DFT results

Task: estimate the r2SCAN meta-GGA result for intermetallic Sc4Ni2RhIn (R-3m).
Answer: elastic constant (C11) 169 GPa, elastic constant (C12) 83.1 GPa, elastic constant (C13) 68.2 GPa, elastic constant (C33) 181 GPa, elastic constant (C44) 39.2 GPa and elastic constant (C14) -2.2 GPa

Task: estimate the r2SCAN meta-GGA result for CaScB12 (calcium scandium boride) (P4/mmm).
Answer: quadrupole coupling size (Sc) 0.243 MHz and highest NQR line (Sc) 0.052 MHz

Task: estimate the HSE06 hybrid DFT result for ThCmO4 (I41/amd).
Answer: computed least direct gap 1.45 eV and computed band gap with spin-orbit coupling 1.34 eV

Task: estimate the r2SCAN meta-GGA result for intermetallic Cr2Ru (Fd-3m).
Answer: formation energy 0.22 eV/atom